{"formula": "wurtsalt ZrZnN2", "sg": "P3m1", "case": "carriers: electrons", "xc": "HSE", "minimum eigenvalue of the electron effective mass tensor at the HSE06 level [mₑ]": 0.84, "effective mass m* of electrons along the axis of largest mass from the HSE06 hybrid functional [mₑ]": 3.65, "assured electron density-of-states effective mass (HSE06) [mₑ]": 4.70, "electron Fermi-surface complexity factor calculated with the HSE06 hybrid functional": 14.1, "assured N_v*K* for electrons (HSE06)": 10.1, "minimum vertical separation between the two lowest conduction bands near the CBM (HSE06) [eV]": 1.63}
{"formula": "Y2Ba2O5", "sg": "C2/m", "case": "carriers: electrons", "xc": "HSE", "minimum eigenvalue of the electron effective mass tensor at the HSE06 level [mₑ]": 0.56, "effective mass m* of electrons along the axis of largest mass from the HSE06 hybrid functional [mₑ]": 0.94, "assured electron density-of-states effective mass (HSE06) [mₑ]": 1.13, "electron Fermi-surface complexity factor calculated with the HSE06 hybrid functional": 2, "assured N_v*K* for electrons (HSE06)": 2, "minimum vertical separation between the two lowest conduction bands near the CBM (HSE06) [eV]": 1.64}
{"formula": "USrBa2O6", "sg": "R-3", "xc": "HSE", "remark": "or more", "minimum eigenvalue of the electron effective mass tensor at the HSE06 level [mₑ]": 50, "effective mass m* of electrons along the axis of largest mass from the HSE06 hybrid functional [mₑ]": 50}
{"formula": "Cd2TeSe", "sg": "P-4m2", "case": "carriers: electrons", "xc": "HSE", "minimum eigenvalue of the electron effective mass tensor at the HSE06 level [mₑ]": 0.11, "effective mass m* of electrons along the axis of largest mass from the HSE06 hybrid functional [mₑ]": 0.11, "assured electron density-of-states effective mass (HSE06) [mₑ]": 0.10, "electron Fermi-surface complexity factor calculated with the HSE06 hybrid functional": 0.9, "assured N_v*K* for electrons (HSE06)": 0.9, "minimum vertical separation between the two lowest conduction bands near the CBM (HSE06) [eV]": 2.21}
{"formula": "BiMg2O4", "sg": "P2221", "case": "carriers: electrons", "xc": "HSE", "minimum eigenvalue of the electron effective mass tensor at the HSE06 level [mₑ]": 0.71, "effective mass m* of electrons along the axis of largest mass from the HSE06 hybrid functional [mₑ]": 1.63, "assured electron density-of-states effective mass (HSE06) [mₑ]": 0.97, "electron Fermi-surface complexity factor calculated with the HSE06 hybrid functional": 1, "assured N_v*K* for electrons (HSE06)": 1, "minimum vertical separation between the two lowest conduction bands near the CBM (HSE06) [eV]": 0.22}